Simulation summary

When the reaction O-H* + Ru(EtCp)2 → O-Ru(EtCp)* + EtCpH (Ru(EtCp)2 = bis(ethylcyclopentadienyl)ruthenium) at a full inhibitor layer of (dimethylamino)trimethylsilane (bound by SiMe3(NMe2) + H* → SiC3H9* + C2H7N; 2.5 per nm²) on (101) face of α-cristobalite (SiO2) bearing 4.9 single silanol groups per square nanometer (1.63 nm² periodic slab model) is calculated with optB88-vdW//r2SCAN+rVV10 (remark: not checked against measurements; a higher saddle may lie on the way), the energy of the transition state with respect to the separated reactants is 2.80 eV and the reaction barrier from the adsorbed state is 3.64 eV.